Simulation summary

When a (321)-oriented surface of RbHg₂In₄ (space group #139) is calculated with r2SCAN+rVV10, the work function φ is 3.1 eV. When the (11-3) surface of Fe2Ni5 (space group C2/c) is calculated with r2SCAN, the work function φ is 4.7 eV. When a (110)-oriented surface of Ag₃HfTe₄ (space group #215) is calculated with r2SCAN, the work function φ is 5.2 eV. We ran r2SCAN on the (10-17) surface of Y2AsSe (space group R-3m) and found that its work function φ is 3.3 eV.